Au2Sn (Pnma) by DFT-r2SCAN → volume 20.8 Å^3/atom
cubic rubidium dichloroiodide (Pa-3) by r2SCAN+rVV10 → density 3.45 g/cm^3, energy above the convex hull of competing phases 14 meV atom⁻¹, cohesion energy 2.55 eV/atom
monoclinic LaB2N3 (Cm) by DFT-r2SCAN → enthalpy of formation -1.49 eV/atom
orthorhombic RbLi3Cl4 (Pmmm) by the learned potential PET-MAD → energy of the lowest competing structure found relative to the crystal (both relaxed with a machine-learned potential only) -31 meV atom⁻¹
tetragonal Ta3Te2 (I4/mmm) by derived from a sum over the Fermi surface (r2SCAN on LDA's structure, without spin-orbit coupling) → mean in-plane plasma energy ħω_p 5.27 eV
cubic Y3S4 (Pm-3m) by DFT-r2SCAN → enthalpy of formation -2.29 eV/atom
hexagonal Ga2SeS (P63mc) by rev-vdW-DF2 → computed electronic band gap 1.05 eV
trigonal Zn3PI3 (P31) by DFT-HSE06 → computed electronic band gap 3.05 eV
HfCu2Si2 (I4/mmm) by DFT-r2SCAN → room-temperature resistivity 26.8 μΩ·cm
monoclinic CaHgOCl2 (C2/m) by r2SCAN+rVV10 → energy above the convex hull of competing phases 35 meV atom⁻¹
half-Heusler LiMgSb (F-43m) by rev-vdW-DF2 → computed electronic band gap 1.22 eV
monoclinic ZrTi2S6 (C2/m), spin polarization neglected by r2SCAN+rVV10 → enthalpy of formation -1.59 eV/atom